hexagonal AlN (aluminum nitride) [P63mc], B4 structure, compression ∥ [2-1-10], uniaxial stress state / r2SCAN / bond distance r_Al–N (bond stretched most by the load, compressive strain 0%): 1.887 Å / bond distance r_Al–N (bond stretched most by the load, compressive strain 0.8%): 1.886 Å / bond distance r_Al–N (bond stretched most by the load, compressive strain 2%): 1.884 Å / bond distance r_Al–N (bond stretched most by the load, compressive strain 4%): 1.881 Å / bond distance r_Al–N (bond stretched most by the load, compressive strain 6%): 1.877 Å / bond distance r_Al–N (bond stretched most by the load, compressive strain 8%): 1.873 Å
α-cristobalite SiO2(101) with 4.9 single silanols per nm², Ru atom (in C8H8O2Ru; bonded to 6 C, and to O of the surface) of the adsorbed product of the step Ru(chd)(CO)3 → Ru(chd)(CO)2* + CO (chd = 1,3-cyclohexadiene), coverage 0.61 per nm² / r2SCAN on r2SCAN+rVV10 geometries (remark: the product may have lower forms) / ground-state q_Bader(Ru): 0.75 e / final-state partial charge on Ru from Bader analysis, including the charge of the core hole: 0.42 e / adsorbate Bader electron gain in the core-hole state (overstates charge transfer): 0.09
C6H6 adsorbed on Ru(10-11) / detailed balance with unit sticking on optB88-vdW//rev-vdW-DF2 (remark: the same calculation in rev-vdW-DF2 missed its lab check on binding energies) / log₁₀ of the desorption rate coefficient in s⁻¹ at 200 °C: -8.5 / log₁₀ of the desorption rate coefficient in s⁻¹ at 300 °C: -4.0 / log₁₀ of the desorption rate coefficient in s⁻¹ at 400 °C: -0.9
pristine W(110), reaction Hf(OiPr)4 → C12H27HfO4* + H* (by C-H scission; Hf(OiPr)4 = tetraisopropoxohafnium) at a full inhibitor layer of acetic acid (bound by AcOH → C2H3O2* + ½ H2; 7.4 per nm²), less one molecule per cell,, surface cell area 1.48 nm² / r2SCAN+rVV10 (remark: not checked against measurements) / apparent activation energy relative to the separated reactants: 1.62 eV / E_TS − E_IS, with the adsorbed state as initial state (IS): 2.38 eV / ΔE_TS, inhibited minus uninhibited surface, each at its best site: 4.97 eV / reaction energy to the adsorbed products, relative to the separated reactants: 1.31 eV